Simulation summary

## Rh2In3 [Immm]
r2SCAN meta-GGA results
formation energy: -0.4 eV/atom

## BaPd4Ag8 [I4/mmm]
r2SCAN meta-GGA results
C_abs/V of a small sphere in water (400–700 nm): 26 μm²/μm³
C_abs/V of a small sphere in water (700–1350 nm): 5.7 μm²/μm³

## K2TlNi3F12 [R-3m]
r2SCAN+U results
Tl 6s projected DOS at the Fermi level (states/eV per Tl atom): 0.001
Tl 6p projected DOS at the Fermi level (states/eV per Tl atom): 0.00
Ni 3d projected DOS at the Fermi level (states/eV per Ni atom): 0.074
F 2p projected DOS at the Fermi level (states/eV per F atom): 0.021

## Ca5Ag2 [C2/c]
r2SCAN meta-GGA results
unscreened plasma frequency: 3.17 eV
v_F,rms: 3.98 ×10⁵ m/s
bulk resistivity × electron mean free path: 20.8 ×10⁻¹⁶ Ω m²
plasma frequency along the direction where it is lowest: 3.05 eV
maximum plasma frequency: 3.31 eV
resistivity–mean free path product along the best axis: 19.3 ×10⁻¹⁶ Ω m²